Calculated properties

| Formula | Symmetry | Theory | Result |
|---|---|---|---|
| SrRh₂P₂ | #154 | r2SCAN | Rh–P nearest-neighbor distance 2.28 angstrom; Sr–P nearest-neighbor distance 3.07 angstrom |
| Ca₂CuFeO₃S | #129 | r2SCAN | magnetic moment 0.00 μB/atom |